hexagonal NbRhZn [P6_3/mmc] by DFT-r2SCAN => permittivity at 633 nm (ε1) 2.8, permittivity at 633 nm (ε2) 31
orthorhombic LaYAu2 [Amm2] by DFT-r2SCAN => reflectance (450 nm) 44 %, reflectance (550 nm) 59 %, reflectance (633 nm) 63 %, reflectance (650 nm) 64 %
triclinic C10H15Br2N3Zn [P-1] by r²SCAN+rVV10 => volume 11 Å³/atom
monoclinic Li3NdHo2Se6 [C2/m] by DFT-r2SCAN => nearest neighbours (Li–Se) 2.78 Å, nearest neighbours (Ho–Se) 2.85 Å, nearest neighbours (Nd–Se) 2.93 Å
tetragonal ScPd5Ga2 [I4/mmm] by DFT-r2SCAN => wavelength (dip in reflectance) 650 nm, reflectance (dip in reflectance) 49 %
monoclinic LaInS3 [P2_1/m] by DFT-r2SCAN => mean Bader basin volume (La) 20.8 Å³, mean Bader basin volume (In) 15.5 Å³, mean Bader basin volume (S) 27.8 Å³
triclinic K9Sm3Si12O32F2 [P-1] by DFT-r2SCAN => mean Bader charge (K) 0.88 e, mean Bader charge (Sm) 2.30 e, mean Bader charge (Si) 3.33 e, mean Bader charge (O) -1.66 e, mean Bader charge (F) -0.88 e
cubic MgPtGe [F-43m] by DFT-r2SCAN => permittivity at 633 nm (ε1) -13, permittivity at 633 nm (ε2) 5.2
tetragonal Y2Pd3AuGe4 [P-4m2] by DFT-r2SCAN => volume 19 Å³/atom
trigonal KNiInF6 [P-31c] by r²SCAN+U => hole mass (in the ab plane) 41 m_e
tetragonal YHf2Pd9 [P4/mmm] by DFT-r2SCAN => nearest neighbours (Hf–Pd) 2.77 Å, nearest neighbours (Pd–Pd) 2.80 Å, nearest neighbours (Y–Pd) 2.84 Å
monoclinic Ba2CaCr2F14 [P2/c] by r²SCAN+U => energy above hull 83 meV/atom, density 3.99 g/cm³